DFT results

With r²SCAN on HSE06 geometries, we obtain for a substitutional Rh impurity at the Hf site (Rh_Hf) in HfZrO₄ (space group Pc) (polar orthorhombic phase, Hf and Zr in alternate (001) planes, charge +1, spin 1, about C1 symmetry, nucleus: O with 1 Rh at 1.80 Å, 1 Hf at 2.48 Å and 1 Zr at 2.51 Å, 1.8 Å from the atom with the most spin) a quadrupole coupling eQVzz/h of ¹⁷O of 2.14 MHz and a net spin on the atom (in its Voronoi cell) of 0.569 electrons.

Calculations on C on O's site next to S on O's site in monoclinic HfO2 (space group P21/c) (charge +1, spin 1/2, on the O site with 3 Hf at a mean 2.08 Å and the O site with 3 Hf at a mean 2.08 Å, about C1 symmetry, nucleus: O with 3 Hf at 2.04 to 2.16 Å, 3.93 Å from the atom with the most spin) with r²SCAN on HSE06 geometries yield a quadrupole coupling eQVzz/h of ¹⁷O of 0.95 MHz and a net spin on the atom (in its Voronoi cell) of 0.022 electrons.